First-principles data

Formula  Case  Method  Remark  Result
Si (silicon)  (O$_{i}$–O$_{i}$) defect complex, charge 0, atom: O with 2 Si at 1.62 to 1.64 Å, part of the defect  HSE06 ΔSCF on r²SCAN geometries  such values missed their lab check; one k-point can split like atoms by about 0.3 eV  O 1s BE shift referenced to the O_i defect with charge 0 0.25 eV
gas-phase reaction WF6 + cyclo[OSiH2OSiH2OSiH2OSiH2] → W(OSiH2OSiH2OSiH2OSiH2F)F5  second reactant: a molecular model of a siloxane ring of four Si; surface modeled: silica  transition-state theory with Eckart tunneling on ωB97M-V//ωB97X-D3(BJ)  not checked against measurements; part of the path wasn't followed, so the barrier may be higher  log10 of the per-collision reaction probability at 100 °C in the high-pressure limit -16.6; log10 of the per-collision reaction probability at 200 °C in the high-pressure limit -14.4; log10 of the per-collision reaction probability at 300 °C in the high-pressure limit -12.9; log10 of the per-collision reaction probability at 400 °C in the high-pressure limit -11.9